Calculated properties

## indium gallium zinc oxide (R3m), magnesium replacing gallium, orientationally averaged, ordered configuration, 1×10²⁰ cm⁻³ defects in the -1 charge state, without scattering by free carriers
r²SCAN + T-matrix and Boltzmann transport results
remark: this method missed its lab check on dopants that give free carriers; the defect's scattering is probably a little low; the real, disordered material conducts heat much less well
κ_ph at 300 K for a 20 nm phonon-boundary scattering length: 5.48 W m⁻¹ K⁻¹
κ_ph at 300 K for a 100 nm phonon-boundary scattering length: 9.88 W m⁻¹ K⁻¹
κ_ph at 300 K for a 1000 nm phonon-boundary scattering length: 16.8 W m⁻¹ K⁻¹

## elementary step *PO → *O + *P on the Al/Sc-terminated (111) surface of Al3Sc
rev-vdW-DF2 results
remark: not checked against measurements
ΔE_r (each adsorbed species calculated separately): -2.03 eV

## silicon (Fd-3m), Nb substituting for Si at the vacancy-type Frank partial dislocation, Burgers vector 1/3⟨111⟩, line along ⟨110⟩, fault plane (111), core structure: 5/7 ring, with every atom fourfold, one defect per 15.4 Å of line
r2SCAN meta-GGA results
remark: not checked against measurements
Fermi level above the bulk VBM at which the defect in the bulk changes between charge states +1 and 0: 0.21 eV
Fermi level above the bulk VBM at which the defect in the bulk changes between charge states 0 and -1: 0.39 eV

## a-InGaZnO (In:Ga:Zn = 1:3:6), Zn atom (bonded to 4 O; 3.99 Å from the defect) at interstitial H (charge -1; as a hydroxyl; nearest metals Zn at 2.5 Å, Ga at 2.5 Å, In at 2.6 Å, Zn at 2.6 Å and Zn at 2.9 Å)
HSE06 on r²SCAN geometries results
remark: such values missed their lab check; a learned potential made the glass; metals trap two of the electrons, and in HSE06 such forms are almost never as stable as charge +1; includes a lasting rearrangement of the glass
⁶⁷Zn quadrupolar coupling constant C_Q: -11.6 MHz

## the reaction SiCl2CH3* → SiClCH3* + Cl* on Si-terminated PtSi(011) (axes b < a < c)
rev-vdW-DF2 results
remark: not checked against measurements
ΔE_r (each adsorbed species calculated separately): -0.22 eV

## short-circuited Mo(110)/Hf0.5Zr0.5O2(001)/Mo(110) capacitor with a polar Pca2_1 film, 8 cation planes thick, ordered alloy, bcc Mo strained to fit the film, abrupt single-domain model, polarization counted from cubic fluorite, with Al in place of all the outermost cations and 1/2 O removed for each outermost cation at its top interface
TASK on r²SCAN+rVV10 geometries results
remark: not checked against measurements
ferroelectric modulation of the two-interface mean electron barrier (P↑ minus P↓): -0.92 eV

## amorphous In-Ga-Zn oxide (In:Ga:Zn = 2:1:1), O atom (bonded to 1 In, 1 Ga and 1 Zn at 1.83 to 2.14 Å), defect-free, quenched sample 5
HSE06 on r²SCAN geometries results
remark: such values missed their lab check; a learned potential made the glass
C_Q(¹⁷O): 6.67 MHz

## ligand-exchange pathway from SiBr4 + AlH(CH3)2 to SiHBr3 + Al(CH3)2Br in the gas phase
r²SCAN-D4//ωB97X-D3(BJ) results
remark: not checked against measurements
singlet TS enthalpy at 298 K with respect to the isolated reactants (step 1 of 2): -5.3 kJ/mol

## monoclinic hafnia (P21/c), mercury replacing hafnium, total spin moment of 1 μB in the -3 charge state and 0 μB in the -4 charge state, with a metastable structure in the -3 charge state
DD-r²SCAN results
remark: one charge is never the lowest (negative U); it has rearranged away from the named sites; such values missed their lab check
vertical photoluminescence energy for electron capture at charge -3: 0.58 eV
Franck-Condon photoionization energy for electron release from charge -4: 3.60 eV

## the reaction Ru(chd)(CO)3* → Ru(chd)(CO)2* + CO* on Ru(0001) precovered with 3.8 NH per nm², 1.59 nm² cell, chd: 1,3-cyclohexadiene
harmonic transition-state theory on optB88-vdW//rev-vdW-DF2 results
remark: the same calculation in rev-vdW-DF2 missed its lab check on clean surfaces' barriers; may be too fast, as any rise to the separated fragments isn't counted
log10(k_f/s⁻¹) at 200 °C: 12.5
log10(k_f/s⁻¹) at 300 °C: 12.6
log10(k_f/s⁻¹) at 400 °C: 12.6
log10 of the reactive sticking probability at 300 °C, assuming no blocking by the layer: 0.0

## gas-phase reaction P(tBu)3 → P(tBu)2 + tBu
a collision-limit estimate on ωB97M(2)//PBE0-D3(BJ) results
remark: not checked against measurements
log10(k∞,max/s⁻¹) at 200 °C: -3.8
log10(k∞,max/s⁻¹) at 300 °C: 0.6
log10(k∞,max/s⁻¹) at 400 °C: 3.7

## amorphous In2O3, O atom (neighbours In at 2.12 Å (which has 6 O), In at 2.12 Å (6 O), In at 2.13 Å (6 O)), defect-free, quenched sample 4, 1 eV broadening, energy scale calibrated to ZnO's measured peak
r²SCAN with half a core hole results
remark: not checked against measurements; a learned potential made the glass
O K-edge XAS peak cross-section (1st of 3 peaks): 1.20 Mb
O K-edge XAS peak cross-section (peak 2 of 3): 0.80 Mb
O K-edge XANES peak cross-section (peak 3 of 3): 0.88 Mb

## (101) surface of α-cristobalite SiO2 with a single-silanol density of 4.9 nm⁻², C atom (in a molecule with no bond to the surface; bonded to 3 H and C; one of 2 alike) of intact adsorbed acetone, adsorbed at a surface density of 0.61 × 10¹⁴ per cm²
r²SCAN ΔSCF on r²SCAN+rVV10 geometries results
remark: not checked against measurements
core-level C 1s binding-energy shift (relative to C bonded to 3 H and C in gaseous acetone): 0.05 eV
initial-state part of the C 1s shift (relative to C bonded to 3 H and C in gaseous acetone): 0.78 eV
final-state (screening) part of the C 1s shift (relative to C bonded to 3 H and C in gaseous acetone): -0.73 eV

## gaseous HfF4(CO), name: carbonyltetrafluorohafnium
ωB97M-V//ωB97X-D3(BJ) results
remark: not checked against measurements
AEA: 1.10 eV
vertical detachment energy of the anion: 2.47 eV

## beta-Si3N4 (P63/m), Cr on Si's site, net spin 3 μB at charge -1 and 4 μB at charge -2
DD-r²SCAN results
remark: such values missed their lab check
reorganisation energy λ for q = -1, starting at the q = -2 equilibrium geometry: 0.83 eV
Huang–Rhys factor S for relaxation in charge state -1 from the geometry of charge state -2: 12
effective phonon energy ħΩ in charge state -1, along the -1/-2 configuration coordinate: 60 meV
reorganisation energy λ for q = -2, starting at the q = -1 equilibrium geometry: 0.80 eV
Huang–Rhys factor S for relaxation in charge state -2 from the geometry of charge state -1: 12
effective phonon energy ħΩ in charge state -2, along the -1/-2 configuration coordinate: 57 meV

## clean Pt(111), one impact of a neutral 14.3 eV Xe atom, angle to normal: 45°, impact parameters: 1.31 Å and 1.61 Å (two top-layer Pt atoms), slab temperature: 0 K, depth origin: topmost host atom, positive downward
r²SCAN molecular dynamics results
remark: one trajectory, not a mean
kinetic energy of the projectile at t = 90.4 fs: 8.12 eV
kinetic energy of the projectile at t = 94.1 fs: 7.25 eV
kinetic energy of the projectile at t = 131.2 fs: 7.43 eV
kinetic energy of the projectile at t = 188.6 fs: 8.02 eV
kinetic energy of the projectile at t = 245.5 fs: 7.94 eV
kinetic energy of the projectile at t = 283.6 fs: 7.89 eV

## α-AlF3(01-12) with one added AlF3 unit, reaction Al(PMe3)* + PMe3(g) → Al(PMe3)2* at the added Al atom (originally bonded to 5 F), 1.92 nm² cell
r²SCAN+rVV10 results
remark: not checked against measurements; a state may be metastable
reaction energy of ligand uptake: -1.46 eV

## 4H-silicon carbide, cadmium replacing silicon, 4H, hexagonal Si site, charge state -2
r2SCAN meta-GGA results
nearest-neighbor Cd–C distance (4 C atoms): 2.15 Å
radial force constant k_r between Cd and each of its 4 nearest C neighbours: 8.9 eV/Å²

## monoclinic P21/c HfO2 doped with 12.5% Ce on the cation sites, lattice-matched to the polar phase's (111) plane under +2% biaxial strain, own minimum-energy orientation, cation disorder from a single Hf28Ce4O64 SQS
r²SCAN+rVV10 results
remark: not checked against measurements
pseudocubic lattice parameter, shortest axis: 5.002 Å
intermediate pseudocubic lattice parameter: 5.140 Å
longest edge of the pseudocubic cell: 5.343 Å

## an isolated pair of neutral Al and Sb atoms, lowest electronic state found, classical scattering by the repulsive part of the potential, by centre-of-mass energy
scalar-relativistic Hartree-Fock results
remark: not checked against measurements; the basis may hold a barely bound electron too tightly
diffusion cross section at 3000 eV: 0.567 Å²

## clean Si(001)-2×1, with one Ga atom just under the site, reaction SiH3CH3(g) → SiH2CH3* + H* (dissociative adsorption) at the two atoms of one dimer (bare Si and bare Si), 2.36 nm² cell
r²SCAN+rVV10 results
ZPE correction to the activation barrier, relative to the adsorbed state: -0.02 eV
zero-point vibrational energy (ZPVE) correction to the TS energy, relative to the separated reactants: 0.00 eV
zero-point correction to E_ads before reaction: 0.02 eV
zero-point energy correction to the reaction energy from the separated reactants to the product: 0.04 eV

## bare TiN(100), reaction Ru(EtCp)(dmpd) → Ru(EtCp)* + dmpd* (Ru(EtCp)(dmpd) = (2,4-dimethylpentadienyl)(ethylcyclopentadienyl)ruthenium) at a full inhibitor layer of acetylacetone (enol) (bound by Hacac → C5H7O2* + ½ H2; 3.4 per nm²), 1.78 nm² cell, gas at 10 Pa
transition-state theory on rev-vdW-DF2//r²SCAN+rVV10 results
remark: not checked against measurements; a surface atom is drawn up, over an unknown barrier; from a constrained structure, not a true saddle; its electronic state is in doubt; with estimated vibrations
log10 of the rate constant from the adsorbed state in s⁻¹ at 250 °C: -55.5

## 5-layer stack of MoS2 in AbA CaC AcA CaC AcA stacking, stacking listed bottom to top, anions in uppercase
HSE06-D3(BJ) on r²SCAN+rVV10 geometries results
remark: not checked against measurements
electrostatic potential jump from the vacuum below to the vacuum above: 51.2 mV
2D electric polarization along the upward surface normal: 0.453 pC/m

## Ir self-diffusion along the Σ3 (112)[1-10] symmetric tilt grain boundary in fcc Ir
DFT (PBEsol) results
remark: the same calculation in r2SCAN missed its lab check
activation energy for Ir vacancy migration along [1-10]: 1.65 eV
activation energy for Ir vacancy migration along [11-1]: 1.23 eV
E_m of the Ir self-interstitial along [1-10]: 0.91 eV
E_m of the Ir self-interstitial along [11-1]: 0.91 eV

## reaction InFBr2(g) + e⁻ → InBr2⁺(g) + F⁻(g) + e⁻
CCSD(T)//ωB97X-D3(BJ) results
remark: not checked against measurements
thermochemical threshold E_th(0 K): 8.99 eV

## chd adsorbed on Si-terminated C54-TiSi2(111), chd: 1,3-cyclohexadiene
rev-vdW-DF2 results
shortest interfacial C–Si bond, adsorbate C to surface Si: 1.93 Å
longest carbon-carbon bond length in the adsorbate: 1.55 Å

## SiH3(NMe2) adsorbed on bare Al(111), coverage 0.91 per nm², intact
rev-vdW-DF2 results
remark: the same calculation in r2SCAN+rVV10 missed its lab check
E_ad (negative values indicate attraction to the surface): -0.68 eV

## splitting of chemisorbed CH3C(CH3)N into adsorbed CH3C(CH2)N and a hydrogen adatom on Al-terminated θ-CuAl2(001)
rev-vdW-DF2 results
breaking C-H bond distance at the TS: 1.51 Å
absolute value of the transition-state imaginary frequency, frozen slab: 1019 cm⁻¹
q_Bader(ads) at the TS: -1.94 e
ΔE_ZPE‡ for the forward reaction: -0.17 eV

## substitutional Y_Hf in a Mo(110)/m-HfO2(010)/Mo(110) stack with 5.6 excess O atoms per nm², interface #1, 3.0 Å from the electrode's outermost atomic layer, in the monoclinic phase of HfO2, CN = 7 (O), 9.4×10¹³/cm²
DFT (PBEsol) results
remark: one site in one model; includes another atom's leaving its site
number of electrons transferred from the defect to the electrode (Bader): -0.42
QTAIM atomic charge of Y: 2.10 e

## migration of the C atom deeper into tetragonal WSi2 at its Si-terminated (112) surface, θ_C = 1.2 atoms/nm², lowest surface minimum → lowest subsurface minimum ≤ 2.15 Å deep
rev-vdW-DF2 results
remark: not checked against measurements; a lower route may have been missed
overall classical barrier height (ZPE excluded): 1.13 eV
barrier zero-point correction ΔZPE: -0.04 eV
pre-exponential factor k_0 of the rate coefficient at 300 °C: 1.1e+13 s⁻¹

## TiO2 with a rutile-type crystal structure, 50% of the full epitaxial strain for an IrO2 substrate applied to a (001) film, P42/mnm symmetry, ideal rutile axes ordered a ≤ b
DFT-LDA results
remark: not checked against measurements
unit-cell dimension a: 4.496 Å
lattice parameter b: 4.496 Å
length of lattice vector c: 2.944 Å
volume per f.u.: 29.75 Å3

## indium gallium oxide (amorphous, 1 In per 1 Ga), O atom (bonded to 3 In and 1 Ga; 2.85 Å from the defect) at interstitial H (charge -1; as H on metal; nearest metals Ga at 1.7 Å, In at 2.0 Å, Ga at 3.3 Å, In at 3.3 Å and In at 3.4 Å)
r2SCAN meta-GGA results
remark: such values missed their lab check; a learned potential made the glass; usually not the lowest form at this charge
C_Q(¹⁷O): 2.38 MHz
quadrupole asymmetry parameter η: 0.80